DFT results

TaNaCs2Se4 [I-42m] / TM / enthalpy of formation -1.1 eV per atom
ordered ZnCl1.5Br0.5 [Pmm2] / PET-OMat-S+D3(BJ) (machine-learned potential) / enthalpy of formation -1.3 eV per atom
Zn3BeS4 [R3m] / HSE (remark: doubtful: it includes the strain energy of another functional's geometry) / enthalpy of formation -1.0 eV per atom
tetradymite-type Te2Bi2Se / MACE-MPA-0+D3(BJ) (machine-learned potential) / enthalpy of formation -0.3 eV per atom [experiment: formation enthalpy = -112 kJ/mol]
PbZnCu2Se4 [I-4] / PET-OMAD-S (machine-learned potential) / enthalpy of formation -0.3 eV per atom
Hg6SeTe5 [P-4m2] / r²SCAN / enthalpy of formation -0.2 eV per atom
Pb4Cr [Im-3m] / MACE-MPA-0 (machine-learned potential) (remark: not the ground state) / enthalpy of formation 0.4 eV per atom
Al6TeO12 [R-3] / GGA-PBEsol / enthalpy of formation -2.6 eV per atom
IrBa2O6 [Fm-3m] / r²SCAN / enthalpy of formation -1.7 eV per atom
SnMgTe2 [R-3m] / BEEF-vdW / enthalpy of formation -0.5 eV per atom
ScPt2Ga [P63/mmc] / r²SCAN+D3(BJ)-ATM / enthalpy of formation -1.1 eV per atom
BiScO4 [C2/c] / r²SCAN / enthalpy of formation -2.1 eV per atom